Calculated properties

r2SCAN gives Sc$_{2}$OSe$_{2}$ [Ibam] an abs(C$_{Q}$) for O of 0.561 MHz, an O NQR frequency ν$_{NQR}$ (highest line) of 0.157 MHz, a Se-site V$_{zz}$ of -3.26 ×10²¹ V/m² and a η of the EFG at Se of 0.77. r2SCAN gives Li$_{2}$CaHfF$_{8}$ [I$\bar{4}$] a ratio of bulk modulus to shear modulus of 2.54, a longitudinal wave speed c$_{L}$ of 5.19 km/s, a transverse wave speed c$_{T}$ of 2.64 km/s, an average sound velocity of 2.95 km/s, a θ$_{Debye}$ of 392 K and a glass limit of κ$_{lat}$ of 1.2 W/(m K). r2SCAN with spin–orbit coupling gives MgTi2O5 [Cmcm] a valence-band spin splitting of 0.00 meV, a spin-splitting parameter α of the valence band of 0.00 eV Å, a conduction-band spin splitting Δ$_{c}$ of 0.00 meV and a CB spin-splitting coefficient α of 0.00 eV Å. r2SCAN gives ScAlIrO$_{6}$ [P$\bar{3}$1c] a magnitude of the Ir spin magnetic moment with spin-orbit coupling of 0.98 μB and a magnitude of the O spin magnetic moment with spin-orbit coupling of 0.15 μB. r2SCAN gives Sr$_{2}$Pt$_{3}$AgIn$_{4}$ [P$\bar{4}$m2] an imaginary part of the interband dielectric function at 0.5 eV of 82, an imaginary part of the interband dielectric function at 0.75 eV of 59, an imaginary part of the interband dielectric function at 1 eV of 33, an imaginary part of the interband dielectric function at 1.25 eV of 25, an imaginary part of the interband dielectric function at 1.5 eV of 16 and an imaginary part of the interband dielectric function at 2 eV of 13. r2SCAN+U+rVV10 gives KLiWBr$_{6}$ [P$\bar{3}$1c] a net spin moment of 0.2 μB per atom. r2SCAN with spin–orbit coupling predicts that CeNI [P4/nmm] has a r²SCAN energy gap with spin-orbit interaction of 1.07 eV. r2SCAN gives TlGaF$_{4}$ [C2/c] an electron effective mass of 0.54 m_e. r2SCAN+rVV10 gives C$_{2}$H$_{7}$GdO$_{8}$S [P$\bar{1}$] a magnetic transition temperature from mean-field theory (MFT) of 0.74 K and a Weiss constant θ of 0.73 K. r2SCAN predicts that InSn$_{3}$ [I4/mmm] has an E$_{form}$ of 0.2 eV/atom. r2SCAN gives Ti$_{3}$Nb$_{3}$Si$_{2}$ [R32] a PDOS(E$_{F}$) of titanium 3d orbitals per eV per atom of Ti of 1.30, a PDOS(E$_{F}$) of niobium 4d orbitals per eV per atom of Nb of 1.28 and a PDOS(E$_{F}$) of silicon 3p orbitals per eV per atom of Si of 0.29. r2SCAN gives silver aluminium selenide [R$\bar{3}$m] a shortest Ag–Se bond length of 2.47 Å and a shortest Al–Se bond length of 2.55 Å.